First-principles data

amorphous In-Ga oxide (In:Ga = 1:5), Ga atom (with a share of the trapped electrons; neighbours O at 1.89, 1.90 and 1.92 Å; nearest metal In at 2.66 Å; 1.52 Å from the defect) at an O vacancy (charge 0; the missing O was bonded to 1 In and 2 Ga; nearest metals Ga at 1.5 Å, In at 1.8 Å, Ga at 2.3 Å, Ga at 3.2 Å and Ga at 3.4 Å) by LAK on r²SCAN geometries (remark: such values missed their lab check; a learned potential made the glass) -> ⁷¹Ga quadrupole coupling constant (C_Q) 22.6 MHz, quadrupolar asymmetry parameter η$_{Q}$ 0.81
amorphous Ga-Zn oxide (Ga:Zn = 5:1), Ga atom (bonded to 5 O; 3.42 Å from the defect) at an O vacancy (charge +2; the missing O was bonded to 3 Ga; nearest metals Ga at 1.5 Å, Ga at 2.0 Å, Ga at 2.8 Å, Ga at 3.0 Å and Ga at 3.4 Å) by HSE06 on r²SCAN geometries (remark: such values missed their lab check; a learned potential made the glass) -> ⁷¹Ga quadrupole coupling constant (C_Q) 9.1 MHz